Calculated properties

NaLi₇B₄O₁₀ (P1, #1) | MACE-MPA-0 (machine-learned potential) (remark: doubtful: the cell and its end members may not have kept one structure) | mixing enthalpy with respect to C2/c Na₄B₂O₅ and C2/c Li₄B₂O₅: 7.021 meV per atom